First-principles data

According to RPBE on rescaled PBEsol geometries, the step along [1-10] on the (110) surface of Ir (Fm-3m) (unreconstructed, one layer high, from the vicinal (3 3 -1) surface with terraces 5.8 Å wide) (remark: the same calculation in r2SCAN+rVV10 missed its lab check; not converged with the slab's thickness or the k-mesh; the unreconstructed terrace may be unstable against steps) has a formation energy per step-edge period of -103 meV and an E_step per unit length of -37.4 meV/Å.
At the RPBE on rescaled PBEsol geometries level, the loosely packed step along the [11-2] direction on the (111) facet of cobalt disilicide (cubic fluorite, unreconstructed, terrace termination: full Si-Co-Si layer, step height: one layer, vicinal plane: (597), terrace width: 13.2 Å, edge: second lowest in PBEsol energy at midpoint μ, least coordinated edge atom: Si (CN 5), edge composition: stoichiometric) (remark: the same calculation in r2SCAN+rVV10 missed its lab check) shows a formation energy per step-edge period of 1480 meV and an E_step per unit length of 224.4 meV/Å.